Simulation summary

Formula; Space group; Functional; Elastic-constant Debye temperature T_D [K]
orthorhombic Al4Cu2NiIr; Pmmm, No. 47; PBEsol; 400.9